Calculated properties

[r2SCAN+rVV10//rev-vdW-DF2] step from cyclo[CH2CHCHCH2CHCHCHCH]* and O* (initial state) to cyclo[CH2CHCHCHCHCHCHCH]* and OH* (final state) on the Rh(100) facet (remark: the same calculation in rev-vdW-DF2 missed its lab check): activation barrier from reactants adsorbed at infinite separation = 1.19 eV
[rev-vdW-DF2] the reaction CC(O)CCHO* + O* → CC(O)CCO* + OH* on Ir(100) (remark: this method missed its lab check; a much lower path may exist): activation barrier from reactants adsorbed at infinite separation = 1.43 eV